Simulation summary

Crystal & Space group & Case & Theory & Remark & Lattice thermal conductivity at 300 K (1e21 defects/cm³) [W/(m K)] \\
\hline
3C-SiC & F-43m & Ca on Si's site, charge -1, 1 unpaired electron, no free-carrier scattering & HSE06 (partly with r2SCAN force constants) + T-matrix and Boltzmann transport & the same calculation in r2SCAN missed its lab check on dopants that give free carriers; the defect's scattering is probably a little low; leaves out scattering by the defect's spin or reorientation; may not be converged in the phonon mesh; rough, as it's largely extrapolated to long waves; from a small supercell, whose images affect the defect strongly & 85.8 \\